DFT results

VSnS4 (P2/m)
functional: PBE+D3(BJ)
remark: doubtful: the cell's symmetry or starting geometry may have kept it from a lower structure
mean nearest-neighbour (NN) spacing: 2.407 Å
mean interlayer spacing ⟨d⟩: 5.418 Å

VNbO4 (#14), neutral v(O) center (next to 2 Nb and 1 V), 36-atom host supercell
functional: PBEsol
N(E) within ~0.4 eV of E_F: 0.455 states/eV per atom
degree of spin polarisation around E_F: 54.47 %
net magnetic moment of the simulation cell (spin only): 12.46 μ_B
highest spin moment of any atom: 1.331 μ_B

Hf3ZrN4 (#123), neutral V(N) center (next to 5 Hf and 1 Zr), 32-atom host supercell
functional: PBE
N(E) within ~0.4 eV of E_F: 0.323 states/eV per atom

Al2GaP3 (#36)
functional: PBE
computed electronic band gap: 1.69 eV

Sb4SSe2Te3 (#8), atomically thin sheet, 3 layers thick
functional: HSE06
remark: doubtful
electron affinity (EA): 4.88 eV

3R-MoSe2 (R3m), sheet, 4 layers
functional: rev-vdW-DF2
effective mass of electrons: 0.64 m₀

RuIrZnSn (#99)
functional: PET-MAD-S 1.6 (machine-learned potential)
remark: without LO-TO splitting
highest phonon wavenumber at q = 0 (without LO–TO splitting): 223 cm-1

HfTa2O6 (P-3m1), (10-10) surface, 12.6 Å film
functional: r²SCAN
remark: doubtful: it includes the strain energy of another functional's geometry
E_surf: 0.59 J/m^2

fluorite-type PtAl2 (110) (#225), 8.4 Å thick film
functional: rSCAN
N(E) within ~0.2 eV of E_F: 0.378 states/eV per atom

InAlGa2O6 (#146)
functional: r²SCAN
cell volume per atom: 10.1 Å^3/atom

InGaO3 (#155), Sn(In) center, 1/8 substitution
functional: PBEsol
energy of substitution: 0.62 eV

Hf4Se3S5 (#8), atomically thin sheet, 3 layers thick
functional: PBE+D3(BJ)
remark: doubtful
energy of cleavage: 0.47 J/m^2

Ga2AlSb3 (100) (#119), 6.6 Å thick film
functional: HSE06@PBE
computed minimum direct energy gap: 0.999 eV

SiGe (100) (#51), H-terminated 7.9 Å slab
functional: revPBE
ionization energy: 4.57 eV

SnSi2CGe2 (#156)
functional: PET-OMat-S (machine-learned potential)
elastic stiffness c44: 45.60 GPa
Poisson's ratio (Voigt–Reuss–Hill average): 0.230
theoretical Vickers hardness (H_v, empirical model): 8.022 GPa
aggregate compressional wave velocity V_P: 5.734 km s⁻¹
isotropic aggregate V_S: 3.397 km s⁻¹
Debye characteristic temperature from elastic data: 412.9 K

AgCu3Ni2Sn2 (#6), neutral V(Sn) center (site 2 of 2), 32-site supercell, all Δμ = 0 relative to the elemental phases
functional: r²SCAN
remark: doubtful: it includes the strain energy of another functional's geometry
energy of formation: 0.65 eV